{"formula": "rhombohedral BiSbIn2O6", "sg": "R3", "xc": "HSE06", "alloy formation enthalpy from the R3c parent compounds BiInO3 and SbInO3 [meV per atom]": 12.25}